Computed values

Crystal	Space group	System	Functional	Result
orthorhombic sodium metatantalate	Pnma, No. 62	uniaxially strained by +2% along [001]	PBE	longest distance from Ta to its first shell of neighbours 2.007 Å; mean transverse strain -0.318 %
Ta2O5	Pmmn	-0.5% uniaxial strain along [001]	PBE	longest distance from Ta to its first shell of neighbours 2.226 Å; mean transverse strain 0.089 %
orthorhombic ScPb2TaO6 (scandium lead tantalum oxide)	Pmm2, No. 25	-	r²SCAN	longest distance from Ta to its first shell of neighbours 2.029 Å
orthorhombic Ta3VO10 (tantalum vanadium oxide)	Amm2, No. 38	+1.6% (001) biaxial strain	r²SCAN	longest distance from Ta to its first shell of neighbours 2.034 Å; strain normal to the (001) plane -1.010 %
orthorhombic Ta2TiMoS8 (tantalum titanium molybdenum sulfide)	Pmm2, No. 25	+1% (010) biaxial strain	r2SCAN+D3(BJ)	longest distance from Ta to its first shell of neighbours 2.486 Å; strain normal to the (010) plane -0.388 %
TaNbP2	Pmm2	-0.8% uniaxial strain along [010]	PBE	longest distance from Ta to its first shell of neighbours 2.540 Å; mean transverse strain 0.302 %
orthorhombic ordered Ta0.25Nb0.75N	Pmm2, No. 25	-	PBE	longest distance from Ta to its first shell of neighbours 2.247 Å
orthorhombic Ti-Ta compound TiTa	Cmmm, No. 65	uniaxially strained by +3% along [100]	PBEsol	longest distance from Ta to its first shell of neighbours 2.812 Å; mean transverse strain -1.211 %
orthorhombic VTaGe4 (vanadium tantalum germanide)	Pmc2_1, No. 26	-	r²SCAN	longest distance from Ta to its first shell of neighbours 2.943 Å
monoclinic Ta3W2C5 (tantalum tungsten carbide)	C2/m, No. 12	-4.5% (001) biaxial strain	PBEsol	longest distance from Ta to its first shell of neighbours 2.237 Å; strain normal to the (001) plane 3.600 %
orthorhombic GeTaCSn	Pmm2, No. 25	5 GPa	PBE	longest distance from Ta to its first shell of neighbours 2.061 Å; change in volume -4.947 %
TaNbO5	Pm	+1% uniaxial strain along [100]	PBEsol	longest distance from Ta to its first shell of neighbours 2.148 Å; mean transverse strain -0.309 %
monoclinic ZrTa2C3 (zirconium tantalum carbide)	P2_1/m, No. 11	uniaxially strained by -1% along [001]	r²SCAN	longest distance from Ta to its first shell of neighbours 2.264 Å; mean transverse strain 0.246 %
monoclinic TiTaSi4 (titanium tantalum silicide)	P2_1/m, No. 11	-1% (001) biaxial strain	LDA	longest distance from Ta to its first shell of neighbours 2.812 Å; strain normal to the (001) plane 0.771 %
TaNb2CN2	Immm	-	PBEsol	longest distance from Ta to its first shell of neighbours 2.199 Å
Ta2SiGe	Pmm2	+1% uniaxial strain along [010]	PBEsol	longest distance from Ta to its first shell of neighbours 3.159 Å; mean transverse strain -0.412 %
orthorhombic ordered Ta0.5Nb0.5WCN	Pmm2, No. 25	+1.5% (001) biaxial strain	r²SCAN	longest distance from Ta to its first shell of neighbours 2.243 Å; strain normal to the (001) plane -0.771 %
monoclinic TaNb2VO10 (tantalum niobium vanadium oxide)	Pm, No. 6	uniaxially strained by +1.5% along [100]	r2SCAN+D3(BJ)	longest distance from Ta to its first shell of neighbours 2.165 Å; mean transverse strain -0.660 %
Ta6O	C2/m	-2% biaxial strain in the (001) plane	PBEsol	longest distance from Ta to its first shell of neighbours 2.226 Å; strain normal to the (001) plane 2.101 %
orthorhombic Ta2NbGe6 (tantalum niobium germanide)	C222, No. 21	+1% (010) biaxial strain	PBEsol	longest distance from Ta to its first shell of neighbours 2.891 Å; strain normal to the (010) plane -0.489 %
orthorhombic MgSnTa2O8 (magnesium tin tantalum oxide)	Amm2, No. 38	+1% (010) biaxial strain	PBE	longest distance from Ta to its first shell of neighbours 2.157 Å; strain normal to the (010) plane -0.728 %
orthorhombic TaTi3Si2Ge2	Pmmm, No. 47	-	r²SCAN	longest distance from Ta to its first shell of neighbours 2.951 Å
orthorhombic TaV2CN2	Amm2, No. 38	-0.8% (001) biaxial strain	r²SCAN	longest distance from Ta to its first shell of neighbours 2.189 Å; strain normal to the (001) plane 0.454 %
monoclinic ordered Ta0.5Nb0.5As0.5P0.5	Cm, No. 8	uniaxially strained by +1.5% along [010]	PBEsol	longest distance from Ta to its first shell of neighbours 2.625 Å; mean transverse strain -0.485 %
ZrTaC2	Pmm2	-	PBE	longest distance from Ta to its first shell of neighbours 2.290 Å
orthorhombic ordered TaAs0.5P0.5	Imm2, No. 44	-	PBE	longest distance from Ta to its first shell of neighbours 2.625 Å
monoclinic Ta3V3B8 (tantalum vanadium boride)	Cm, No. 8	-2.4% (001) biaxial strain	r²SCAN	longest distance from Ta to its first shell of neighbours 2.450 Å; strain normal to the (001) plane 1.631 %
triclinic NiTa2O6 (nickel tantalate)	P-1, No. 2	-1% (001) biaxial strain	PBEsol	longest distance from Ta to its first shell of neighbours 2.300 Å; strain normal to the (001) plane 0.823 %
orthorhombic TaVCN	Pmm2, No. 25	uniaxially strained by -1.5% along [100]	r²SCAN	longest distance from Ta to its first shell of neighbours 2.230 Å; mean transverse strain 0.262 %
orthorhombic La3TaO7 (lanthanum tantalum oxide)	Cmmm, No. 65	-1% (001) biaxial strain	PBE	longest distance from Ta to its first shell of neighbours 2.014 Å; strain normal to the (001) plane 0.622 %
orthorhombic AsTaF8	Cmmm, No. 65	1 GPa	PBE+D3(BJ)	longest distance from Ta to its first shell of neighbours 1.954 Å; change in volume -6.102 %
orthorhombic TaTiO4 (tantalum titanium oxide)	Cmmm, No. 65	+1.5% (100) biaxial strain	PBE	longest distance from Ta to its first shell of neighbours 2.045 Å; strain normal to the (100) plane -0.551 %